First-principles data

At the r²SCAN with HSE06 band edges level, a Nb_Hf center in c-Hf₃N₄ (chemical potentials set by the host's decomposition products) shows a defect formation enthalpy with the Fermi energy at midgap of 0.39 eV.
According to r²SCAN, Ru₃P₂ (P-3m1, trigonal) has a lowest principal unscreened plasma frequency of 4.85 eV, an energy of the lowest plasmon mode of 23.12 eV and a hyperbolic bandwidth of 0.00 eV.
At the r²SCAN+rVV10 with HSE06 band edges level, rhombohedral Sr₂NBr(0001) deposited on trigonal BiPO₄(0001) (remark: this method missed its lab check) shows a conduction-band edge of the film above that of the substrate of 1.15 eV.
According to r²SCAN + spin-orbit coupling, Sc6MnSb2 (P-62m) has a Mn orbital moment for magnetization along the c axis of 0.008 Bohr magnetons and an orbital moment μL of Mn for spins parallel to the a axis of 0.008 Bohr magnetons.
According to HSE06 + spin-orbit coupling, electrons in TaNiTe5 (Cmcm) has a thermoelectric power at 600 K and a carrier density of 1e+18 cm⁻³ of -3 μV/K, a thermoelectric power at 600 K and a carrier density of 1e+19 cm⁻³ of -3 μV/K, a thermoelectric power at 600 K and a carrier density of 1e+20 cm⁻³ of -3 μV/K and a thermoelectric power at 600 K and a carrier density of 1e+21 cm⁻³ of -5 μV/K.
At the GW (G₀W₀@r²SCAN) level, VSr₂N₃ (C2/c, monoclinic) shows a calculated energy gap of 2.5 eV.
According to r²SCAN, FeZr₄Si (P4/mcc, tetragonal) has a mean spins by Hirshfeld partitioning (Fe) of 2.04 μB.
At the r²SCAN with HSE06 band edges level, a N_O center in Al₁₇O₂₁N₃ (P1, triclinic) (Wyck. 1a, frac. coords. 0.15 0.9 0.17, most defect-favoring growth limit) (remark: further charges may be stable) shows a formation energy (charge 0, Fermi level at VBM) of 2.14 eV.
At the r²SCAN with HSE06 band edges level, a Si_V center in LaV₂O₉I (Pbcm, orthorhombic) (equilibrated with the material's decomposition phases, lattice site 4c (0.47, 0.25, 0)) (remark: further charges may be stable) shows a formation energy (charge 0, Fermi level at VBM) of 1.94 eV and a formation energy (charge -1, Fermi level at VBM) of 3.33 eV.
According to DD-RSH-CAM, a Cu_Zn center in stannite InZn₂CuSe₄ has a (+1/0) thermodynamic transition level above the valence band edge of 0.39 eV, a (+1/0) thermodynamic transition level below the conduction band edge of 1.61 eV, a (0/−1) thermodynamic transition level above the valence band edge of 1.11 eV and a (0/−1) thermodynamic transition level below the conduction band edge of 0.89 eV.
At the r²SCAN + spin-orbit coupling level, AlMnV₄ (C2/m, monoclinic) shows a Mn orbital magnetic moment (spin quantization axis along [0.21 0 1]) of 0.011 Bohr magnetons and a m_orb(Mn) for M ∥ b of 0.013 Bohr magnetons.
According to r²SCAN, the 193Ir Mössbauer spectrum of FeCo2Ir (Fm-3m) has a QS(Ir) of 0.00 mm/s.
At the r²SCAN level, Pt₂Ni₃Fe₂ (C2/m, monoclinic) shows a main component Vzz of the EFG tensor at Pt of 2.38 ×10²¹ V/m² and a ηQ(Pt) of 0.79.
At the r²SCAN + spin-orbit coupling level, Y3CuGeSe7 (P63) shows an undoped electrical conductivity over relaxation time along the a axis at 600 K of 5.5e-06 ×10¹⁸ per Ω m s and a ratio of c-axis electrical conductivity to relaxation time at 600 K without doping of 7.5e-06 ×10¹⁸ per Ω m s.
According to r²SCAN, the 193Ir Mössbauer spectrum of LaMg5Ir2 (Immm) has a QS(Ir) of -1.70 mm/s, a main component Vzz of the EFG tensor at Ir of -11.0 ×10²¹ V/m² and a ηQ(Ir) of 0.03.
According to HSE06 + spin-orbit coupling, hexagonal GeSb₄Te₇ (P-3m1, trigonal) has an intrinsic Saa(300 K) of 14 μV/K, an intrinsic Saa(600 K) of 32 μV/K, an intrinsic Saa(900 K) of 34 μV/K, a thermoelectric power of the undoped crystal parallel to the c axis at 300 K of 150 μV/K and a thermoelectric power of the undoped crystal parallel to the c axis at 600 K of 294 μV/K.
At the r²SCAN with HSE06 band edges level, an Inᵢ center in In₂CaO₄ (Fd-3m, cubic) (at the defect's most favorable μ limit) shows a formation energy (charge +1, Fermi level at VBM) of 0.71 eV.
At the HSE06 + spin-orbit coupling level, negative charge carriers (e⁻) in ordered Bi₂Te₁.₅S₁.₅ (R3m, rhombohedral) shows a thermoelectric power at 900 K and a carrier density of 1e+18 cm⁻³ of -20 μV/K and a thermoelectric power at 900 K and a carrier density of 1e+19 cm⁻³ of -40 μV/K.
At the r²SCAN level, Zn₃Pt₂Rh (P4/mmm, tetragonal) shows a main component Vzz of the EFG tensor at Pt of -5.70 ×10²¹ V/m² and a ηQ(Pt) of 0.00.
At the r²SCAN + spin-orbit coupling level, CrAcBaO₄ (I4mm, tetragonal) shows a MAE density of -0.061 MJ/m³ and a magnetic anisotropy energy (MAE) of -0.039 meV per magnetic atom.
According to r²SCAN, Tl₂IrNaH₆ (P-3m1, trigonal) has an absolute value of the nuclear quadrupole coupling constant of iridium of 127 MHz and a maximum iridium nuclear quadrupole resonance (NQR) frequency of 63.6 MHz.
At the r²SCAN + spin-orbit coupling level, IrCo₂Hf₃ (P4/mmm, tetragonal) shows an Ir orbital moment for magnetization along the c axis of 0.013 Bohr magnetons and an orbital moment μL of Ir for spins parallel to the a axis of 0.024 Bohr magnetons.
At the r²SCAN with HSE06 band edges level, W on Ta's site in LiTa3O8 (C2/c) (site 8f at 0.24 0.09 0.75, in the growth that favours it most) shows a defect formation enthalpy with the Fermi energy at midgap of -0.95 eV.
According to r²SCAN + spin-orbit coupling, Ir₂FeMn (P4/mmm, tetragonal) has an Ir orbital moment for magnetization along the c axis of 0.086 Bohr magnetons, an orbital moment μL of Fe for spins parallel to the a axis of 0.098 Bohr magnetons and an orbital moment μL of Ir for spins parallel to the a axis of 0.114 Bohr magnetons.